Simulation summary

Task: estimate the HISS result for the (100) surface plane of orthorhombic InAlAsSb in Pmmn, No. 59 (7.5 Å film) (remark: doubtful: it includes the strain energy of another functional's geometry).
Answer: surface energy 0.33 J/m2

Q: What does HSE06 give for the (11-20) surface of Zn5S2SeTe2 in R3m (4.0 Å film)?
A: The surface energy is 0.18 J/m2.

Q: What does PET-OMat-S (machine-learned potential) give for the (010) surface of W3Mo2Ni in Amm2 (6.4 Å film)?
A: The surface energy is 2.97 J/m2.

Task: estimate the r2SCAN+SOC result for the (100) surface of CaZrP in P4/nmm (10.3 Å film) (remark: doubtful: it includes the strain energy of another functional's geometry).
Answer: surface energy 1.27 J/m2